When the point defect Ba$_{\mathrm{K}}$ in HgKRbTe in F$\bar{4}$3m, No. 216 (substitution level 1/8) is calculated with r2SCAN (remark: doubtful: the moment doesn't fit the electron count, so bands are partly filled on this k-mesh), the net magnetic moment of the simulation cell (spin only) is 0.676 μ_B and the largest local spin magnetic moment μ$_{spin}$ is 0.030 μ_B.
We ran SG4 on the neutral point defect Ga$_{\mathrm{Zr}}$ (site 1 of 2) in ordered Zr$_3$Ga$_{0.5}$Al$_{0.5}$ in P$\bar{6}$m2, No. 187 (48-atom host supercell, chemical potentials taken from the elemental phases) (remark: doubtful: it includes the strain energy of another functional's geometry) and found that its E$_{form}$ is -0.2 eV.